According to r2SCAN ΔSCF, a Zn atom (neighbours O at 1.93 and 1.96 Å; H at 1.62 Å; nearest metal Ga at 2.65 Å; 1.59 Å from the defect) at an O vacancy with one H 2.4 Å away (charge -1; as H on metal; the missing O was bonded to 1 Ga and 2 Zn; the metals nearest to the vacant site are Zn at 1.5 Å, Ga at 1.6 Å, Zn at 1.6 Å, Zn at 3.5 Å and Ga at 3.6 Å) in amorphous InGaZnO4 of low density (5.24 g/cm³) (remark: not checked against measurements; a learned potential made the glass; metals trap two of the electrons, and in HSE06 such forms are almost never as stable as charge +1; without the cell's charged background, about 0.2 eV higher per unit of positive charge) has a Zn 2p XPS binding energy shift vs. the mean over Zn atoms in the defect-free film of -0.26 eV.
According to PBEsol ΔSCF on r2SCAN geometries, Zn on Ga's site next to interstitial Li in zinc-blende GaAs [F-43m] (charge 0, atom: Zn with 4 As at 2.43 to 2.50 Å and 1 Li at 2.79 Å, part of the defect) (remark: such values missed their lab check, which had only other elements; one k-point can split like atoms by about 0.3 eV) has a Zn 2p BE shift referenced to the zinc-on-gallium defect with charge -1 of 0.33 eV.
According to HSE06 ΔSCF on r2SCAN geometries, a Zn atom (with a share of the trapped electrons; neighbours O at 1.98, 2.12 and 2.34 Å; nearest metal Zn at 2.40 Å; 3.78 Å from the defect) at interstitial H (charge -1; as a hydroxyl; nearest metals Ga at 2.4 Å, Ga at 2.5 Å, Zn at 2.8 Å, Ga at 2.8 Å and Zn at 3.3 Å) in a-GaZnO (Ga:Zn = 1:2) (remark: not checked against measurements; a learned potential made the glass; it may ionize in a larger cell; metals trap two of the electrons, and in HSE06 such forms are almost never as stable as charge +1; includes a lasting rearrangement of the glass; without the cell's charged background, about 0.2 eV higher per unit of positive charge) has a Zn 2p XPS binding energy shift vs. the mean over Zn atoms in the defect-free film of -0.46 eV.
According to HSE06 ΔSCF on r2SCAN geometries, a Zn atom (neighbours O at 1.84, 1.88 and 1.92 Å; nearest metal Zn at 2.71 Å; 2.68 Å from the defect) at an O vacancy (charge +2; the missing O was bonded to 1 In and 3 Zn; nearest metals Zn at 1.8 Å, Zn at 2.0 Å, In at 2.7 Å, Zn at 2.7 Å and In at 3.3 Å) in a-InZnO (In:Zn = 2:1) (remark: not checked against measurements; a learned potential made the glass; without the cell's charged background, about 0.2 eV higher per unit of positive charge) has a Zn 2p XPS binding energy shift vs. the mean over Zn atoms in the defect-free film of 0.48 eV.
According to LAK ΔSCF on r2SCAN geometries, a Zn atom (neighbours O at 1.91, 2.01 and 2.06 Å; H at 1.64 Å; nearest metal Zn at 2.87 Å; 1.64 Å from the defect) at an O vacancy holding one H (charge -1; as H on metal; the missing O was bonded to 2 Ga and 1 Zn; nearest metals Ga at 1.4 Å, Ga at 2.0 Å, Zn at 2.0 Å, Ga at 3.3 Å and Ga at 3.5 Å) in amorphous Ga-Zn oxide (Ga:Zn = 1:1) (remark: not checked against measurements; a learned potential made the glass; metals trap two of the electrons; includes a lasting rearrangement of the glass; without the cell's charged background, about 0.2 eV higher per unit of positive charge) has a Zn 2p XPS binding energy shift vs. the mean over Zn atoms in the defect-free film of 0.15 eV.
At the HSE06 ΔSCF on r2SCAN geometries level, a Zn atom (neighbours O at 1.93, 2.01 and 2.09 Å; H at 1.63 Å; nearest metal In at 3.14 Å; 1.63 Å from the defect) at an O vacancy holding one H (charge -1; as H on metal; the missing O was bonded to 4 Zn; nearest metals Zn at 1.6 Å, Zn at 1.8 Å, Zn at 1.8 Å, Zn at 2.3 Å and Zn at 3.1 Å) in amorphous In-Ga-Zn oxide (In:Ga:Zn = 1:3:6) (remark: not checked against measurements; a learned potential made the glass; metals trap two of the electrons, and in HSE06 such forms are almost never as stable as charge +1; without the cell's charged background, about 0.2 eV higher per unit of positive charge) shows a Zn 2p XPS binding energy shift vs. the mean over Zn atoms in the defect-free film of -0.10 eV.
According to HSE06 ΔSCF on r2SCAN geometries, a Zn atom (with a share of the trapped electrons; neighbours O at 1.97, 2.03 and 2.08 Å; nearest metal Zn at 2.42 Å; 1.64 Å from the defect) at an O vacancy with one H 2.4 Å away (charge -1; as H on metal; the missing O was bonded to 1 In, 1 Ga and 2 Zn; the metals nearest to the vacant site are Zn at 1.5 Å, Zn at 1.6 Å, In at 2.0 Å, Ga at 3.0 Å and Ga at 3.6 Å) in amorphous In-Ga-Zn oxide (In:Ga:Zn = 1:1:2) (remark: not checked against measurements; a learned potential made the glass; it may ionize in a larger cell; metals trap two of the electrons, and in HSE06 such forms are almost never as stable as charge +1; includes a lasting rearrangement of the glass; without the cell's charged background, about 0.2 eV higher per unit of positive charge) has a Zn 2p XPS binding energy shift vs. the mean over Zn atoms in the defect-free film of -0.41 eV.
According to r2SCAN ΔSCF, a Zn atom (neighbours O at 1.85, 1.91 and 1.94 Å; nearest metal Zn at 3.28 Å; 2.68 Å from the defect) at an O vacancy (charge +2; the missing O was bonded to 3 In and 1 Zn; nearest metals In at 2.2 Å, In at 2.3 Å, Zn at 2.7 Å, In at 2.7 Å and In at 3.4 Å) in amorphous In-Zn oxide (In:Zn = 5:1) (remark: not checked against measurements; a learned potential made the glass; without the cell's charged background, about 0.2 eV higher per unit of positive charge) has a Zn 2p XPS binding energy shift vs. the mean over Zn atoms in the defect-free film of 0.53 eV.
According to LAK ΔSCF on r2SCAN geometries, a Zn atom (neighbours O at 2.01, 2.06, 2.10 and 2.25 Å; H at 1.63 Å; nearest metal Zn at 3.14 Å; 1.63 Å from the defect) at an O vacancy with one H 2.1 Å away (charge -1; as H on metal; the missing O was bonded to 2 In and 2 Zn; the metals nearest to the vacant site are Zn at 1.7 Å, In at 2.0 Å, Zn at 2.3 Å, In at 2.6 Å and Zn at 2.6 Å) in a-InZnO (In:Zn = 1:3) (remark: not checked against measurements; a learned potential made the glass; it may ionize in a larger cell; metals trap two of the electrons, and in HSE06 such forms are almost never as stable as charge +1; without the cell's charged background, about 0.2 eV higher per unit of positive charge) has a Zn 2p XPS binding energy shift vs. the mean over Zn atoms in the defect-free film of -0.23 eV.
At the PBEsol ΔSCF on r2SCAN geometries level, the V_{N}-Zn_{Al} associate in wurtzite aluminum nitride [P6₃mc] (charge -2, atom: Zn with 3 N at 2.07 to 2.20 Å and 1 Al at 2.62 Å, part of the defect) (remark: such values missed their lab check, which had only other elements) shows a Zn 2p BE shift referenced to the zinc-on-aluminum defect with charge -1 of -0.51 eV.
At the HSE06 ΔSCF on r2SCAN geometries level, a Zn atom (neighbours O at 1.89, 1.95, 1.96 and 1.96 Å; nearest metal In at 2.91 Å) in amorphous multicomponent oxide with In, Ga and Zn cations in a mole ratio of 10:1:1 (pristine, quenched model 6) (remark: not checked against measurements; a learned potential made the glass) shows a Zn 2p XPS binding energy shift vs. the mean over Zn atoms in the defect-free film of -0.57 eV.
According to r2SCAN ΔSCF, a Zn atom (neighbours O at 1.89, 1.93 and 1.96 Å; nearest metal Ga at 3.12 Å) in amorphous multicomponent oxide with In, Ga and Zn cations in a mole ratio of 3:1:1 (pristine, quenched model 8) (remark: not checked against measurements; a learned potential made the glass) has a Zn 2p XPS binding energy shift vs. the mean over Zn atoms in the defect-free film of 0.78 eV.
According to r2SCAN ΔSCF, a Zn atom (neighbours O at 1.87, 1.90 and 2.17 Å; H at 1.62 Å; nearest metal Zn at 2.95 Å; 1.62 Å from the defect) at an O vacancy holding one H (charge +1; as H on metal; the missing O was bonded to 1 Ga and 2 Zn; nearest metals Zn at 1.7 Å, Zn at 1.8 Å, Ga at 2.9 Å, Zn at 3.0 Å and Zn at 3.5 Å) in a-GaZnO (Ga:Zn = 1:5) (remark: not checked against measurements; a learned potential made the glass; without the cell's charged background, about 0.2 eV higher per unit of positive charge) has a Zn 2p XPS binding energy shift vs. the mean over Zn atoms in the defect-free film of -0.06 eV.
According to LAK ΔSCF on r2SCAN geometries, a Zn atom (with a share of the trapped electrons; neighbours O at 1.96, 1.99 and 2.08 Å; nearest metal Zn at 2.44 Å; 1.65 Å from the defect) at an O vacancy (charge 0; the missing O was bonded to 3 Zn; nearest metals Zn at 1.5 Å, Zn at 1.7 Å, Zn at 1.7 Å, Zn at 2.9 Å and Zn at 3.2 Å) in a-InZnO (In:Zn = 1:2) (remark: not checked against measurements; a learned potential made the glass) has a Zn 2p XPS binding energy shift vs. the mean over Zn atoms in the defect-free film of 0.06 eV.
According to HSE06 ΔSCF on r2SCAN geometries, the Hᵢ-V_{Se} associate in zincblende zinc selenide [F-43m] (charge +1, atom: Zn with 3 Se at 2.37 Å, 3.0 Å from the defect) (remark: such values missed their lab check, which had only other elements) has a Zn 2p core-level shift relative to the perfect crystal of 0.94 eV.
At the LAK ΔSCF on r2SCAN geometries level, a Zn atom (neighbours O at 1.91, 1.95, 1.99 and 2.03 Å; nearest metal Ga at 2.83 Å; 2.49 Å from the defect) at an O vacancy (charge +2; the missing O was bonded to 2 Ga and 1 Zn; nearest metals Ga at 2.0 Å, Ga at 2.1 Å, Zn at 2.5 Å, Ga at 3.6 Å and Zn at 3.7 Å) in a-GaZnO (Ga:Zn = 5:1) (remark: not checked against measurements; a learned potential made the glass; without the cell's charged background, about 0.2 eV higher per unit of positive charge) shows a Zn 2p XPS binding energy shift vs. the mean over Zn atoms in the defect-free film of 0.56 eV.
According to r2SCAN ΔSCF, the Zn_{Ga}-Hf_{Ga} associate in beta-gallium oxide [C2/m] (charge 0, on the Ga site with 6 O at 1.94 to 2.07 Å, atom: Zn with 6 O at 1.99 to 2.29 Å, part of the defect) (remark: such values missed their lab check, which had only other elements) has a Zn 2p BE shift referenced to the zinc-on-gallium defect with charge -1 of 0.58 eV, a Zn 2p initial-state CLS vs. Zn_Ga (q = -1) of 0.61 eV and a Zn 2p XPS shift due to final-state effects (referenced to zinc substituting for gallium in the -1 charge state) of -0.03 eV.
According to LAK ΔSCF on r2SCAN geometries, a Zn atom (neighbours O at 1.85, 1.97, 1.99 and 2.07 Å; nearest metal Ga at 2.79 Å) in amorphous multicomponent oxide with In, Ga and Zn cations in a mole ratio of 1:4:1 (pristine, quenched model 7) (remark: not checked against measurements; a learned potential made the glass) has a Zn 2p XPS binding energy shift vs. the mean over Zn atoms in the defect-free film of 0.18 eV.
According to LAK ΔSCF on r2SCAN geometries, a Zn atom (neighbours O at 1.90, 1.98 and 2.04 Å; H at 1.72 Å; nearest metal Ga at 2.91 Å; 1.72 Å from the defect) at interstitial H (charge -1; as H on metal; nearest metals Zn at 1.7 Å, Zn at 1.7 Å, Ga at 2.5 Å, Ga at 3.1 Å and Ga at 3.3 Å) in a-GaZnO (Ga:Zn = 2:1) (remark: not checked against measurements; a learned potential made the glass; usually not the lowest form at this charge; includes a lasting rearrangement of the glass; without the cell's charged background, about 0.2 eV higher per unit of positive charge) has a Zn 2p XPS binding energy shift vs. the mean over Zn atoms in the defect-free film of 0.11 eV.
According to r2SCAN ΔSCF on HSE06 geometries, a Zn atom (bonded to 3 O at 1.84 to 2.02 Å; 3.5 Å from the defect's centre; 0.3 Å into the amorphous In3GaZn2O8 from the interface) at an In vacancy with added 2 H (charge -1; 2.0 Å into the amorphous In3GaZn2O8 from the interface) in a stack of a-Al₂O₃/a-In₃GaZn₂O₈ stack (remark: atoms' shifts narrowly missed their lab check; one small model of the interface) has a Zn 2p CLS vs. the same atom with the defect absent of -0.20 eV.
According to r2SCAN ΔSCF on HSE06 geometries, a Zn atom (bonded to 4 O at 1.92 to 2.07 Å; 3.6 Å from the defect's centre; 1.2 Å into the amorphous HfO2 from the interface) at an O vacancy (charge +2; 2.4 Å into the amorphous InGaZnO4 from the interface) in a stack of a-HfO₂/a-InGaZnO₄ stack (remark: atoms' shifts narrowly missed their lab check; one small model of the interface; includes a wider rearrangement of the stack; atoms move off their sites) has a Zn 2p CLS vs. the same atom with the defect absent of 0.38 eV.
According to LAK ΔSCF on r2SCAN geometries, a Zn atom (with a share of the trapped electrons; neighbours O at 2.00, 2.03 and 2.06 Å; nearest metal Zn at 2.53 Å; 1.88 Å from the defect) at an O vacancy holding one H (charge -1; as H on metal; the missing O was bonded to 4 Zn; nearest metals Zn at 1.7 Å, Zn at 1.8 Å, Zn at 1.9 Å, Zn at 2.1 Å and Zn at 3.2 Å) in amorphous In-Zn oxide (In:Zn = 1:5) (remark: not checked against measurements; a learned potential made the glass; it may ionize in a larger cell; metals trap two of the electrons, and in HSE06 such forms are almost never as stable as charge +1; without the cell's charged background, about 0.2 eV higher per unit of positive charge) has a Zn 2p XPS binding energy shift vs. the mean over Zn atoms in the defect-free film of -0.32 eV.
At the HSE06 ΔSCF on r2SCAN geometries level, a Zn atom (neighbours O at 1.94, 1.95, 2.05 and 2.39 Å; H at 1.67 Å; nearest metal Zn at 2.93 Å; 1.67 Å from the defect) at interstitial H (charge -1; as H on metal; nearest metals Zn at 1.7 Å, Ga at 2.0 Å, In at 2.2 Å, In at 2.3 Å and Zn at 2.9 Å) in amorphous multicomponent oxide with In, Ga and Zn cations in a mole ratio of 2:3:1 (remark: not checked against measurements; a learned potential made the glass; usually not the lowest form at this charge; without the cell's charged background, about 0.2 eV higher per unit of positive charge) shows a Zn 2p XPS binding energy shift vs. the mean over Zn atoms in the defect-free film of -0.35 eV.